First-principles data

AuAg3 in Pmmn
functional: PBEsol
density of states within about 0.2 eV of the Fermi energy: 0.242 states/eV per atom

Re2S3Se, sheet, lattice parameters set to W2S3Se values
functional: PBEsol+SOC
density of states within about 0.2 eV of the Fermi energy: 0.331 states/eV per atom

TiWO5 in Amm2, +1.5% uniaxial strain along [001]
functional: PBEsol
density of states within about 0.2 eV of the Fermi energy: 0.088 states/eV per atom

PbAlIn2Sr2 in P3m1, #156, +2.4% axial strain in the [1-100] direction
functional: LDA
density of states within about 0.2 eV of the Fermi energy: 0.458 states/eV per atom
E(ε) − E(0): 2.389 meV/atom
tension-positive uniaxial stress: 0.846 GPa

PdPtSi2 in Pmn21, #31, -3% axial strain in the [100] direction
functional: r²SCAN
density of states within about 0.2 eV of the Fermi energy: 0.225 states/eV per atom

Li2RhAl in F-43m, +3.6% uniaxial strain along [110], other dimensions held
functional: PBEsol
density of states within about 0.2 eV of the Fermi energy: 0.339 states/eV per atom
average Fermi velocity: 7.589 10⁵ m/s
tension-positive uniaxial stress: 5.300 GPa

TaWN2 in P-6m2
functional: PBEsol
density of states within about 0.2 eV of the Fermi energy: 0.403 states/eV per atom
average Fermi velocity: 5.622 10⁵ m/s

WTiZrN3 in P3m1, #156
functional: LDA
density of states within about 0.2 eV of the Fermi energy: 0.449 states/eV per atom

Sn2Pt in P-3m1, #164
functional: PBE+D3(BJ)
density of states within about 0.2 eV of the Fermi energy: 0.453 states/eV per atom
average Fermi velocity: 9.523 10⁵ m/s
G_Hill: 21.59 GPa
isotropic Young's modulus in the Voigt–Reuss–Hill (VRH) scheme: 58.65 GPa
elastic stiffness c11: 86.22 GPa
elastic stiffness c12: 44.82 GPa

ReSTe, sheet, lattice parameters set to NbSTe values
functional: PBE
density of states within about 0.2 eV of the Fermi energy: 0.878 states/eV per atom
spin polarization ratio near the Fermi energy: 8.35 %

NbHfSe2Te2, sheet
functional: rVV10
density of states within about 0.2 eV of the Fermi energy: 0.519 states/eV per atom

CsCl-type RuNb
functional: PBEsol
density of states within about 0.2 eV of the Fermi energy: 1.508 states/eV per atom
average Fermi velocity: 3.238 10⁵ m/s

zirconium monosulfide (ZrS) in P63/mmc, #194
functional: LDA
density of states within about 0.2 eV of the Fermi energy: 0.394 states/eV per atom
average Fermi velocity: 3.882 10⁵ m/s

ZrSi3C2Ge2 in P3m1
functional: PBE
density of states within about 0.2 eV of the Fermi energy: 0.336 states/eV per atom

NiCo4Hf5 in P4/mmm, #123, biaxially strained by +3% in the (001) plane, cell otherwise fixed
functional: PBE
density of states within about 0.2 eV of the Fermi energy: 0.765 states/eV per atom
spin polarization ratio near the Fermi energy: 3.28 %
highest spin moment of any atom: 1.154 μB

calcium monosilicide (CaSi) in F-43m, #216
functional: PBE+D3(BJ)
density of states within about 0.2 eV of the Fermi energy: 3.215 states/eV per atom
average Fermi velocity: 1.313 10⁵ m/s
relative total energy (Cmcm phase taken as zero): 1469 meV/atom